Computed values

the gas-phase oxidative addition Ir(Me-amd)(CO)2 + CH3OH → IrH(Me-amd)(CH3O)(CO)2, Me-amd: N,N'-dimethylacetamidinate
functional: transition-state theory with Eckart tunneling on ωB97M-V//ωB97X-D3(BJ)
remark: this method missed its lab check on rates; may be far slower at low pressure
log10 of the reaction probability per collision (100 °C, high-pressure limit): -26.5
log10 of the reaction probability per collision (200 °C, high-pressure limit): -22.2
log10 of the reaction probability per collision (300 °C, high-pressure limit): -19.3
log10 of the reaction probability per collision (400 °C, high-pressure limit): -17.2

hydroxyl-covered monoclinic HfO2(001) with a bridging OH density of 7.6 × 10¹⁴ cm⁻², surface O atom (bonded to H and 2 Hf, and to Al of the adsorbate; 0.1 Å above the adsorbate-free surface's top heavy atom) beside the adsorbed product of the step O-H* + AlCl3 → O-AlCl2* + HCl, surface coverage 0.95 nm⁻²
functional: r²SCAN ΔSCF on r²SCAN+rVV10 geometries
remark: its lab check passed, but had no case like this; the product may have lower forms
core-level O 1s binding energy (from the vacuum level of the adsorbate-free surface, calibrated to one measured line): 537.42 eV
core-level O 1s binding-energy shift (relative to the substrate's own line): 2.12 eV
initial-state part of the O 1s shift (relative to the substrate's own line): 0.92 eV
final-state (screening) part of the O 1s shift (relative to the substrate's own line): 1.20 eV

wurtzite AlN, Zr–N defect pair (Zr_Al–N_i), charge -2, Cs symmetry, local vibrational mode: the 3rd highest of 3, mostly of atoms other than the defect's N
functional: RPBE at r²SCAN's lattice
harmonic wavenumber (72-site cell, one k-point): 996 cm-1

Ru on the W site at the coincidence interface between tetragonal WSi2(110) and N-terminated TiN(111), one solute per 0.71 nm² of interface, lattice-matched at 4:9 surface cells with a 0.2° twist, mismatch strain of 1.2% and 0.4% taken up by TiN
functional: r²SCAN
remark: not checked against measurements; an idealized interface, with no sites tried inside the TiN
segregation energy from a substitutional site in bulk WSi2 (negative if bound) (most stable site): -1.49 eV

HF-assisted aqueous H2O2 oxidation of Si-H in the Si(SiH3)3-H model cluster of silicon, concerted oxidation pathway, 3 extra explicit waters, 1 mol L⁻¹ pre-associated etchant
functional: ωB97M-V/C-PCM//B3LYP-D4
remark: this method missed its lab check
Gibbs energy barrier at 25 °C (largest rise from the reactants or any minimum reached first): 152.8 kJ/mol
log10 of the Eyring rate per bond in s⁻¹ (25 °C, 1 mol/L of preassociated etchant): -14.0

SiC [P63mc], B on Si's site at the Si core of the basal 90° Shockley partial, 4H polytype, Burgers vector 1/3⟨1-100⟩, line along ⟨11-20⟩, glide plane (0001), core structure: glide set, with the single-period reconstruction, one defect per 12.3 Å of line
functional: r²SCAN
distance from B to its nearest atom (at the core, charge 0): 1.60 Å
Löwdin charge of B (at the core, charge 0): 0.20 e
distance of its best site from the core's centre (charge 0): 1.7 Å
excess Voronoi volume of its best site in the clean core (charge 0): 10.5 %

the gas-phase dissociative ionization e⁻ + MnCp(CO)(PF3) → Mn(CO)(PF3) + Cp⁺ + 2 e⁻
functional: PBE0-D3(BJ)//ωB97X-D3(BJ)
remark: not checked against measurements; a ground state's spin is unsure
thermochemical threshold energy at 0 K: 11.85 eV

hydroxyl-covered monoclinic ZrO2(-111) with a bridging OH density of 4.5 × 10¹⁴ cm⁻², surface O atom (bonded to H and Zr; accepting an H bond from O; 0.4 Å above the adsorbate-free surface's top heavy atom) beside intact adsorbed MeSO3H, surface coverage 0.75 nm⁻²
functional: r²SCAN+rVV10
remark: at best metastable, as a reacted form is lower; a bond of the surface opens
bond length O-H: 0.96 Å
bond length O-Zr: 2.05 Å
hydrogen-bond length from H to its acceptor (accepted from O): 2.18 Å

alpha-Al2O3 [R-3c], Ga on Al's site next to interstitial Cu, charge 0, spin 1/2, about C3 symmetry, nucleus: Cu with 1 Ga at 2.10 Å, 6 O at 2.12 to 2.17 Å and 1 Al at 2.28 Å, part of the defect, 2.1 Å from the atom with the most spin
functional: r²SCAN on HSE06 geometries
remark: this charge is never the stable one
net spin on the atom (in its Voronoi cell): 0.171 electrons

Fe_1 on Ti(0001)
functional: transition-state theory on RPBE with PBEsol's prefactor
remark: the same calculation in r2SCAN+rVV10 missed its lab check on barriers; functionals disagree on its spin
rate per path of hopping in the easiest direction (25 °C): 2e+09 s⁻¹
rate per path of hopping in the easiest direction (100 °C): 8.3e+09 s⁻¹
rate per path of hopping in the easiest direction (250 °C): 4.3e+10 s⁻¹
rate per path of hopping in the easiest direction (400 °C): 1.1e+11 s⁻¹

Ga-Zn-O in the amorphous phase (Ga:Zn at. ratio 1:2), O atom (of a hydroxyl; neighbours Zn at 1.96 Å (which has 4 O), Zn at 2.02 Å (4 O), Zn at 2.27 Å (4 O); H at 0.990 Å; 0.99 Å from the defect) at interstitial H (charge +1; as a hydroxyl; nearest metals Zn at 2.3 Å, Zn at 2.5 Å, Ga at 2.6 Å, Zn at 2.8 Å and Ga at 2.9 Å)
functional: LAK on r²SCAN geometries
remark: such values missed their lab check; a learned potential made the glass; includes a lasting rearrangement of the glass
quadrupole coupling C_Q of ¹⁷O: -4.50 MHz
field-gradient asymmetry η: 0.17

α-quartz SiO2, Sn–Sn defect pair (Sn_Si–Sn_Si), charge -1, spin 1/2, about C1 symmetry, nucleus: O with 2 Sn at 1.97 to 2.03 Å, with the most spin
functional: HSE
remark: a lower, rearranged state exists
isotropic ¹⁷O hyperfine coupling a: -106 MHz
axial ¹⁷O hyperfine coupling b (A∥ = a + 2b): -60.8 MHz
quadrupole coupling eQVzz/h of ¹⁷O: 6.12 MHz
field-gradient asymmetry η: 0.26
net spin on the atom (in its Voronoi cell): 0.350 electrons
net s spin on the atom (in its PAW sphere): 0.014 electrons

Ga-Zn-O in the amorphous phase (Ga:Zn at. ratio 1:5), O atom (bonded to 1 Ga and 3 Zn; 3.56 Å from the defect) at an O vacancy (charge 0; the missing O was bonded to 1 Ga and 3 Zn; nearest metals Ga at 1.4 Å, Zn at 1.7 Å, Zn at 2.0 Å, Zn at 2.3 Å and Zn at 3.4 Å)
functional: LAK on r²SCAN geometries
remark: such values missed their lab check; a learned potential made the glass
quadrupole coupling C_Q of ¹⁷O: 2.78 MHz

ZnInGaO4 [R3m], As on O's site, ordered model, (1 Ga + 3 Zn)-coordinated O site, charge -1, no free-carrier scattering, 1e20 defects/cm³
functional: r²SCAN + T-matrix and Boltzmann transport
remark: this method missed its lab check on dopants that give free carriers; the defect's scattering is probably a little low; the change in the bonds probably reaches beyond the atoms calculated; the real, disordered material conducts heat much less well
lattice thermal conductivity at 300 K (perpendicular to c): 18.8 W/(m K)
lattice thermal conductivity at 300 K (along c): 13.7 W/(m K)

dissociation of adsorbed cyclo[C(CH3)CH2CH2CH2CH2] into cyclo[C(CH3)CH2CH2CH2CH]* and H* on Ir(100)
functional: harmonic transition-state theory on rev-vdW-DF2
remark: this method missed its lab check on barriers
log10 of the forward rate constant in s⁻¹ (200 °C): 11.0
log10 of the forward rate constant in s⁻¹ (300 °C): 11.3
log10 of the forward rate constant in s⁻¹ (400 °C): 11.6
log10 of the backward rate constant in s⁻¹ (300 °C, per site at unit coverages): 4.2

galena (PbS) [Fm-3m], interstitial Ni
functional: r²SCAN+rVV10 with HSE06 band edges
remark: a lower state may be missing; spin-orbit coupling matters here, and is left out; less sure for a partly filled d or f shell; this method missed its lab check
transition level above valence band (+1/0): 0.35 eV
transition level below conduction band (+1/0): 0.45 eV
measured: PbS (Fm-3m): defect level below the conduction band = 0.03 eV (for Ni, donor, interstitial, Hall effect)